Calculated properties

Calculations on a neutral V(Se) center (site 3 of 6) in a sheet of Bi3SbSe6 (periodic cell with 20 atoms) with PBE+D3(BJ) yield an ionization energy of 4.9 eV. With PBE, we obtain for a neutral V(Ti) center in B2 TiRu (Pm-3m, #221) (periodic cell with 32 atoms) a mean outward shift of the defect site's first shell of neighbours of 0.023 Å and a largest shift of a host atom of 0.080 Å. With PBE, we obtain for a neutral As(Ga) center (site 2 of 2) in In2Ga2AlAs5 (R3m, #160) (40-atom simulation cell, with respect to the elemental phases) (remark: doubtful) a formation energy of 1.6 eV. With PBEsol, we obtain for spinel magnesium indium sulfide a formation energy of -0.9 eV per atom. Calculations on the (11-20) surface plane of TaNbN2 (P-6m2, #187) (t_film = 7.4 Å) with r2SCAN+SOC yield a work function of 4.0 eV. With PBEsol, we obtain for ZrGeSi4N8 (F-43m, #216) a longitudinal speed of sound in a polycrystal of 9.493 km/s, a transverse speed of sound in a polycrystal of 5.269 km/s and an elastic Debye temperature of 826.9 K. Calculations on the (11-20) surface plane of ZrNbBSi (R3m, #160) (t_film = 5.1 Å) with PBE yield a mean distance to the nearest neighbour of 2.363 Å, a distance between the film's outermost nuclei of 4.029 Å and a shortest distance between two atoms of 2.224 Å. With PBE, we obtain for YScN2 (P4/mmm) a bulk modulus of 174 GPa. With PBE+D3(BJ), we obtain for In3GaSeS3 (Pm, #6) a hole mass (harmonic mean over directions) of 0.241 m_e, a shear modulus (Hill average) of 16.86 GPa, a Young's modulus (Hill average) of 42.47 GPa, a highest zone-centre vibration of the computed cell of 312.3 cm⁻¹ and an energy of mixing from In3GaSe4 and In3GaS4 in the Pm structure of 3.648 meV/atom. With PBE+D4, we obtain for the (110) surface plane of α-copper indium diselenide (t_film = 8.3 Å) a computed band gap of 0.6 eV. In the lab, bulk CuInSe2 (I-42d) shows a band gap of 1.04 eV (298 K). With HSE06, we obtain for the (11-20) surface plane of 9R-zinc sulphide (R3m, #160) (t_film = 5.8 Å) a computed band gap of 3.8 eV. Experiment gives bulk ZnS (cubic, F-43m) a band gap of 3.68 eV (298 K). With PBE, we obtain for the (110) surface plane of MoGeSi (I4mm, #107) (t_film = 11.6 Å) a surface energy of 1.9 J/m². With RPBE, we obtain for the (100) surface plane of WMo3N2 (Imm2, #44) (t_film = 4.2 Å) (remark: doubtful) a density of states within about 0.2 eV of the Fermi level of 0.915 states/eV per atom. Calculations on a neutral Y(Sc) center (site 1 of 2) in Y2Sc3N5 (C2/m, #12) (periodic cell with 30 atoms) with PBEsol yield a computed gap between filled and empty levels of 0.000 eV. With HSE06, we obtain for the (111) surface of antifluorite Li2Se (Fm-3m) (10.3 Å film) an electron affinity of 1.2 eV. With PBEsol, we obtain for a Cu(Ni) center (site 4 of 7) in Fe2Co2PtNi7 (Pmm2, #25) (14.3% Cu doping) a density of states within about 0.4 eV of the Fermi level of 0.990 states/eV per atom, a spin polarisation near the Fermi level of -60.25 %, a net spin moment of the cell of 13.25 μB and a largest spin moment on one atom of 2.844 μB.